Relaxed structures from a DFT study of atomic H adsorbed on Si-terminated tetragonal WSi2(112) precovered with 12.1 Si per nm²

They can include metastable forms and reference structures, such as a clean host or a free molecule. Learned potentials proposed many of the starting structures, and made any amorphous part.

A slab (HSi75W24), relaxed in rev-vdW-DF2 with the first 48 atoms held:
100
Lattice="12.8777 0 0 -3.2607 9.6582 0 0 0 25" pbc="T T F"
Si 3.079 3.092 6
Si 9.518 3.092 6
Si -0.154 6.311 6
Si 6.285 6.311 6
Si 3.051 9.531 6
Si 9.49 9.531 6
Si 5.51 2.3 6.67
Si 11.949 2.3 6.67
Si 2.276 5.519 6.67
Si 8.715 5.519 6.67
Si -0.957 8.739 6.67
Si 5.482 8.739 6.67
W 1.479 1.485 7.322
W 7.918 1.485 7.322
W 4.685 4.705 7.322
W 11.124 4.705 7.322
W 1.451 7.924 7.322
W 7.89 7.924 7.322
Si 3.887 0.671 7.973
Si 10.326 0.671 7.973
Si 0.654 3.89 7.973
Si 7.093 3.89 7.973
Si 3.86 7.109 7.973
Si 10.299 7.109 7.973
Si 3.085 3.098 8.643
Si 9.524 3.098 8.643
Si -0.148 6.317 8.643
Si 6.29 6.317 8.643
Si 3.057 9.537 8.643
Si 9.496 9.537 8.643
W 5.493 2.283 9.294
W 11.932 2.283 9.294
W 2.26 5.503 9.294
W 8.699 5.503 9.294
W -0.973 8.722 9.294
W 5.465 8.722 9.294
Si 1.462 1.468 9.946
Si 7.901 1.468 9.946
Si 4.668 4.688 9.946
Si 11.107 4.688 9.946
Si 1.435 7.907 9.946
Si 7.874 7.907 9.946
Si 3.893 0.676 10.616
Si 10.332 0.676 10.616
Si 0.66 3.896 10.616
Si 7.099 3.896 10.616
Si 3.866 7.115 10.616
Si 10.304 7.115 10.616
W 3.078 3.094 11.292
W 9.519 3.09 11.311
W -0.15 6.306 11.303
W 6.286 6.315 11.286
W 3.052 9.529 11.313
W 9.49 9.535 11.301
Si 5.475 2.295 11.934
Si 11.959 2.272 11.893
Si 2.287 5.496 11.909
Si 8.681 5.517 11.926
Si -0.989 8.734 11.928
Si 5.491 8.716 11.908
Si 4.695 4.706 12.639
Si 11.105 4.698 12.634
Si 7.902 7.927 12.647
Si 1.481 1.475 12.665
Si 7.903 1.466 12.659
Si 1.436 7.912 12.664
W 3.893 0.668 13.247
W 10.347 0.688 13.227
W 0.672 3.922 13.227
W 7.104 3.892 13.223
W 3.886 7.131 13.218
W 10.308 7.105 13.218
Si 9.439 3.002 13.905
Si 3.082 3.142 13.884
Si -0.221 6.237 13.891
Si 6.297 6.371 13.872
Si 2.987 9.456 13.903
Si 9.548 9.596 13.94
Si 11.766 2.613 14.476
Si 5.817 2.091 14.619
Si 9.007 5.289 14.618
Si 2.099 5.841 14.56
Si -0.699 8.525 14.621
Si 5.318 9.01 14.569
Si 3.183 1.42 15.631
Si 6.366 4.602 15.585
Si 9.489 7.769 15.573
Si 10.881 0.046 15.692
Si 1.268 3.463 15.724
Si 4.397 6.552 15.694
Si 4.019 3.92 16.107
Si 7.19 7.079 16.139
Si 1.122 0.443 16.373
Si -0.588 1.968 16.698
Si 2.379 5.428 16.944
Si -1.418 7.971 16.936
Si 5.498 8.526 16.937
Si 5.122 2.007 16.962
Si 8.278 5.147 16.964
H 11.727 2.396 18.017

A slab (HSi75W24), relaxed in rev-vdW-DF2 with the first 48 atoms held:
100
Lattice="12.8777 0 0 -3.2607 9.6582 0 0 0 25" pbc="T T F"
Si 3.079 3.092 6
Si 9.518 3.092 6
Si -0.154 6.311 6
Si 6.285 6.311 6
Si 3.051 9.531 6
Si 9.49 9.531 6
Si 5.51 2.3 6.67
Si 11.949 2.3 6.67
Si 2.276 5.519 6.67
Si 8.715 5.519 6.67
Si -0.957 8.739 6.67
Si 5.482 8.739 6.67
W 1.479 1.485 7.322
W 7.918 1.485 7.322
W 4.685 4.705 7.322
W 11.124 4.705 7.322
W 1.451 7.924 7.322
W 7.89 7.924 7.322
Si 3.887 0.671 7.973
Si 10.326 0.671 7.973
Si 0.654 3.89 7.973
Si 7.093 3.89 7.973
Si 3.86 7.109 7.973
Si 10.299 7.109 7.973
Si 3.085 3.098 8.643
Si 9.524 3.098 8.643
Si -0.148 6.317 8.643
Si 6.29 6.317 8.643
Si 3.057 9.537 8.643
Si 9.496 9.537 8.643
W 5.493 2.283 9.294
W 11.932 2.283 9.294
W 2.26 5.503 9.294
W 8.699 5.503 9.294
W -0.973 8.722 9.294
W 5.465 8.722 9.294
Si 1.462 1.468 9.946
Si 7.901 1.468 9.946
Si 4.668 4.688 9.946
Si 11.107 4.688 9.946
Si 1.435 7.907 9.946
Si 7.874 7.907 9.946
Si 3.893 0.676 10.616
Si 10.332 0.676 10.616
Si 0.66 3.896 10.616
Si 7.099 3.896 10.616
Si 3.866 7.115 10.616
Si 10.304 7.115 10.616
W 3.081 3.096 11.286
W 9.522 3.087 11.302
W -0.154 6.309 11.313
W 6.284 6.315 11.301
W 3.053 9.529 11.311
W 9.489 9.532 11.292
Si 5.475 2.298 11.927
Si 11.959 2.276 11.91
Si 2.286 5.496 11.908
Si 8.683 5.515 11.928
Si -0.991 8.734 11.934
Si 5.493 8.711 11.893
Si 1.489 1.486 12.639
Si 7.9 1.479 12.633
Si 4.696 4.708 12.647
Si 11.108 4.693 12.664
Si 1.436 7.904 12.659
Si 7.892 7.914 12.666
W 3.898 0.673 13.223
W 10.344 0.703 13.227
W 0.68 3.912 13.218
W 7.103 3.886 13.218
W 3.881 7.127 13.227
W 10.305 7.106 13.246
Si 9.451 3.017 13.89
Si 3.09 3.151 13.872
Si -0.218 6.237 13.903
Si 6.342 6.378 13.94
Si 2.972 9.441 13.906
Si 9.494 9.58 13.886
Si 5.3 9.052 14.475
Si 5.803 2.07 14.618
Si 11.77 2.622 14.56
Si 8.974 5.306 14.62
Si 2.111 5.791 14.569
Si -0.649 8.53 14.62
Si 3.162 1.384 15.586
Si 6.283 4.551 15.572
Si 9.596 7.856 15.632
Si 10.938 0.245 15.724
Si 1.189 3.333 15.694
Si 4.411 6.486 15.692
Si 0.816 0.7 16.109
Si 3.982 3.864 16.137
Si 7.533 6.887 16.376
Si 5.817 8.405 16.699
Si 12.051 2.208 16.944
Si 8.252 4.756 16.934
Si 2.292 5.313 16.938
Si 5.074 1.934 16.964
Si -1.343 8.443 16.962
H 5.256 8.839 18.017
